First-principles data

r2SCAN run on La2ScTiS6 in P21/c finished: Vzz(La) = -7.67 ×10²¹ V/m², EFG asymmetry parameter η at the La site = 0.22, magnitude of the La quadrupole coupling constant = 38.2 MHz, highest-frequency La NQR line = 8.15 MHz, Vzz(Sc) = 1.33 ×10²¹ V/m², EFG asymmetry parameter η at the Sc site = 0.35
r2SCAN run on SrPtP2O7 in Imma finished: Vzz(Sr) = -6.98 ×10²¹ V/m², EFG asymmetry parameter η at the Sr site = 0.25, magnitude of the Sr quadrupole coupling constant = 51.5 MHz, highest-frequency Sr NQR line = 8.53 MHz, Vzz(P) = 4.97 ×10²¹ V/m², EFG asymmetry parameter η at the P site = 0.75
r2SCAN run on Mn2FeRuN4 in P1 finished: Vzz(Fe) = -4.16 ×10²¹ V/m², EFG asymmetry parameter η at the Fe site = 0.50, Vzz(Ru) = -4.04 ×10²¹ V/m², EFG asymmetry parameter η at the Ru site = 0.56, magnitude of the Ru quadrupole coupling constant = 44.9 MHz, highest-frequency Ru NQR line = 12.8 MHz
r2SCAN run on Nb5SnB2 in I4/mcm finished: Vzz(Sn) = 4.62 ×10²¹ V/m², EFG asymmetry parameter η at the Sn site = 0.00, Vzz(B) = 0.77 ×10²¹ V/m², EFG asymmetry parameter η at the B site = 0.02, magnitude of the B quadrupole coupling constant = 0.753 MHz, highest-frequency B NQR line = 0.376 MHz
r2SCAN run on Co2Ni6Ir in C2/m finished: Vzz(Co) = 1.56 ×10²¹ V/m², EFG asymmetry parameter η at the Co site = 0.95, magnitude of the Co quadrupole coupling constant = 15.9 MHz, highest-frequency Co NQR line = 3.07 MHz
r2SCAN run on Hf3CuC in Cmcm finished: Vzz(Cu) = -3.82 ×10²¹ V/m², EFG asymmetry parameter η at the Cu site = 0.92, magnitude of the Cu quadrupole coupling constant = 20.3 MHz, highest-frequency Cu NQR line = 11.5 MHz, Vzz(C) = 0.37 ×10²¹ V/m², EFG asymmetry parameter η at the C site = 0.26
r2SCAN run on Ti3Si in P63/mmc finished: Vzz(Ti) = -4.03 ×10²¹ V/m², EFG asymmetry parameter η at the Ti site = 0.41, magnitude of the Ti quadrupole coupling constant = 24.1 MHz, highest-frequency Ti NQR line = 5.08 MHz, Vzz(Si) = -1.59 ×10²¹ V/m², EFG asymmetry parameter η at the Si site = 0.00
r2SCAN run on Ag7BiF12 in R-3 finished: Vzz(Bi) = -11.3 ×10²¹ V/m², EFG asymmetry parameter η at the Bi site = 0.00, magnitude of the Bi quadrupole coupling constant = 115 MHz, highest-frequency Bi NQR line = 19.2 MHz
r2SCAN run on RbTl2AlF6 in R-3m finished: Vzz(Al) = 0.28 ×10²¹ V/m², EFG asymmetry parameter η at the Al site = 0.00, magnitude of the Al quadrupole coupling constant = 0.989 MHz, highest-frequency Al NQR line = 0.297 MHz, Vzz(F) = 5.03 ×10²¹ V/m², EFG asymmetry parameter η at the F site = 0.02
r2SCAN run on Zr2NiN in Cmcm finished: Vzz(Ni) = 5.17 ×10²¹ V/m², EFG asymmetry parameter η at the Ni site = 0.93, magnitude of the Ni quadrupole coupling constant = 20.3 MHz, highest-frequency Ni NQR line = 11.5 MHz, Vzz(N) = -1.25 ×10²¹ V/m², EFG asymmetry parameter η at the N site = 0.58
r²SCAN+U run on Ni3Fe2V(PO4)6 in R3 finished: Vzz(V) = 0.69 ×10²¹ V/m², EFG asymmetry parameter η at the V site = 0.00, magnitude of the V quadrupole coupling constant = 0.868 MHz, highest-frequency V NQR line = 0.186 MHz
r²SCAN+U run on La2NiO4 in I4/mmm finished: Vzz(La) = -15.8 ×10²¹ V/m², EFG asymmetry parameter η at the La site = 0.00, magnitude of the La quadrupole coupling constant = 78.6 MHz, highest-frequency La NQR line = 16.9 MHz, Vzz(Ni) = 10.7 ×10²¹ V/m², EFG asymmetry parameter η at the Ni site = 0.00
r²SCAN+rVV10 run on RbBaYCl6 in P-31c finished: Vzz(Rb) = 2.04 ×10²¹ V/m², EFG asymmetry parameter η at the Rb site = 0.00, magnitude of the Rb quadrupole coupling constant = 6.59 MHz, highest-frequency Rb NQR line = 3.29 MHz, Vzz(Ba) = 6.83 ×10²¹ V/m², EFG asymmetry parameter η at the Ba site = 0.00
r2SCAN run on Ag2InGeS4 in I-4 finished: Vzz(In) = -0.90 ×10²¹ V/m², EFG asymmetry parameter η at the In site = 0.00, magnitude of the In quadrupole coupling constant = 16.7 MHz, highest-frequency In NQR line = 2.79 MHz, Vzz(Ge) = -0.43 ×10²¹ V/m², EFG asymmetry parameter η at the Ge site = 0.00
r2SCAN run on CaAgGe2O6 in C2/c finished: Vzz(Ge) = -7.65 ×10²¹ V/m², EFG asymmetry parameter η at the Ge site = 0.17, magnitude of the Ge quadrupole coupling constant = 36.2 MHz, highest-frequency Ge NQR line = 6.02 MHz
r2SCAN run on ThPSe in P4/nmm finished: Vzz(Th) = -5.56 ×10²¹ V/m², EFG asymmetry parameter η at the Th site = 0.00, magnitude of the Th quadrupole coupling constant = 418 MHz, highest-frequency Th NQR line = 126 MHz, Vzz(P) = -9.15 ×10²¹ V/m², EFG asymmetry parameter η at the P site = 0.00
r²SCAN+U+rVV10 run on NiCo2O6 in C2/m finished: Vzz(Ni) = -2.52 ×10²¹ V/m², EFG asymmetry parameter η at the Ni site = 0.53, magnitude of the Ni quadrupole coupling constant = 9.87 MHz, highest-frequency Ni NQR line = 5.16 MHz, Vzz(Co) = 13.4 ×10²¹ V/m², EFG asymmetry parameter η at the Co site = 0.24
r²SCAN+U run on KPuGeO5 in C2/c finished: Vzz(K) = 3.07 ×10²¹ V/m², EFG asymmetry parameter η at the K site = 0.54, magnitude of the K quadrupole coupling constant = 4.48 MHz, highest-frequency K NQR line = 2.34 MHz, Vzz(Ge) = -1.48 ×10²¹ V/m², EFG asymmetry parameter η at the Ge site = 0.49
r2SCAN run on Rb2BrClF8 in Immm finished: Vzz(Rb) = -2.32 ×10²¹ V/m², EFG asymmetry parameter η at the Rb site = 0.44, magnitude of the Rb quadrupole coupling constant = 7.48 MHz, highest-frequency Rb NQR line = 3.86 MHz, Vzz(Br) = -157 ×10²¹ V/m², EFG asymmetry parameter η at the Br site = 0.01
r2SCAN run on BaCa4Au2 in P21/m finished: Vzz(Ba) = 4.32 ×10²¹ V/m², EFG asymmetry parameter η at the Ba site = 0.82, magnitude of the Ba quadrupole coupling constant = 24.6 MHz, highest-frequency Ba NQR line = 13.6 MHz
r²SCAN+U run on Sr3CuTa2O9 in C2/m finished: Vzz(Cu) = -20.6 ×10²¹ V/m², EFG asymmetry parameter η at the Cu site = 0.03, magnitude of the Cu quadrupole coupling constant = 110 MHz, highest-frequency Cu NQR line = 54.8 MHz, Vzz(Ta) = -3.60 ×10²¹ V/m², EFG asymmetry parameter η at the Ta site = 0.56
r2SCAN run on Y5Sc3S8 in R-3m finished: Vzz(Sc) = 0.10 ×10²¹ V/m², EFG asymmetry parameter η at the Sc site = 0.99, magnitude of the Sc quadrupole coupling constant = 0.513 MHz, highest-frequency Sc NQR line = 0.098 MHz
r2SCAN run on LiNbO3-type PbZnO3 finished: Vzz(O) = 7.70 ×10²¹ V/m², EFG asymmetry parameter η at the O site = 0.52, magnitude of the O quadrupole coupling constant = 4.76 MHz, highest-frequency O NQR line = 1.36 MHz
r2SCAN run on Ba2CaGa3Sn4 in P-4m2 finished: Vzz(Ba) = -3.61 ×10²¹ V/m², EFG asymmetry parameter η at the Ba site = 0.93, magnitude of the Ba quadrupole coupling constant = 20.6 MHz, highest-frequency Ba NQR line = 11.7 MHz, Vzz(Ca) = -1.72 ×10²¹ V/m², EFG asymmetry parameter η at the Ca site = 0.00